compound; symmetry; case; functional; result
Sc₇P₃; P6₃mc, No. 186; (101̄0)-oriented surface; DFT-r2SCAN; workfunction 3.0 eV
GaCdAgTe₃; Cm, No. 8; -; DFT-r2SCAN; "calculated density 5.77 g/cm3; E_compound − E_competing phases 22 meV per atom; E_coh per atom 2.66 eV atom⁻¹"
Li₂TiO₃ (lithium metatitanate); C2/m, No. 12; element: Li; harmonic phonons in HSE06 (as a correction to r2SCAN's); "lowest ω_opt(Γ) from HSE06 (< 0 if imaginary) 74 cm^-1; HSE06 highest zone-center phonon frequency without the non-analytical correction 692 cm^-1; minimum phonon frequency over cell-doubling q-points from HSE06 (negative values denote imaginary frequencies) 79 cm^-1; wavenumber of the largest imaginary mode at the HSE06 level (written as negative, 0 if absent) 0 cm^-1; highest HSE06 phonon frequency 777 cm^-1; average phonon frequency (HSE06) 387 cm^-1"
α-quartz beryllium fluoride; P3₁21, No. 152; (101̄1)-oriented surface; DFT-r2SCAN; IP 9.3 eV
Zn₂SrO₃; Pmn2₁, No. 31; carriers: electrons; PBEsol, with HSE06's band energies; "μe (best axis, full e–ph matrix elements) 150 cm²/(V s); n-type weighted mobility μn(md*/m0)^(3/2) 23 cm²/(V s); electron transport relaxation time τe 24 fs; absolute value of the Seebeck coefficient S at n = 10¹⁸ cm⁻³ (n-type, same model) 300 uV/K; acoustic phonon contribution to electron resistivity (to the nearest 5%) 15 %; m*_DOS (electrons, HSE06 bands) 0.32 m₀"
ordered Sb₂Te₁.₅Se₁.₅; Pmc2₁, No. 26; -; HSE06+D3; net spin moment 0.0 Bohr magnetons per atom
ZnCu₂Sr₂O₂S₂; I4/mmm, No. 139; -; DFT-HSE06; "highest zone-centre vibrational wavenumber from HSE06, excluding the LO shift 545 cm^-1; HSE06 IIR of the most intense line 1343 km/mol per formula unit; ΣI_IR/V (all modes, HSE06) 28.96 km/mol per Å³; HSE06 IR intensity ratio I_max/ΣI 32 %; wavenumber of the most intense infrared band calculated with HSE06 293 cm^-1"
Lu3Au3Sb4; I-43d; -; DFT-HSE06; calculated band gap 1.0 eV
orthorhombic MgGeN2; Pna21; element: Mg; DFT-PBEsol; "mean ²⁵Mg NMR shielding constant 475.2 ppm; spread of ²⁵Mg's shielding between its sites 0 ppm"
Y3Ge5; Fdd2; (133) surface; DFT-r2SCAN; specific surface energy 0.9 J/m²
Y₂Te₅; Cmcm, No. 63; -; Boltzmann equation in r2SCAN+rVV10; r2SCAN average phonon linewidth-to-frequency ratio at 300 K 1.6 %
Ba3SrMg2Si4O14; Cm; -; DFT-r2SCAN; "r2SCAN-BTE κl ∥ a at 300 K 3.07 W/m·K; lattice thermal conductivity along the b axis at 300 K (BTE, r2SCAN) 2.96 W/m·K; phonon thermal conductivity along the c axis at 300 K from r2SCAN Boltzmann transport calculations 2.14 W/m·K; thermal-conductivity-weighted median phonon mean free path at 300 K from r2SCAN BTE calculations 35.1 nm; isotropic average of the lattice thermal conductivity tensor at 300 K without isotopic disorder (phonon Boltzmann equation, r2SCAN meta-GGA) 2.74 W/m·K; 4ph scattering rate Γ_4ph normalised by the total rate for heat-carrying modes at 300 K (BTE with r2SCAN force constants) 7.2 %"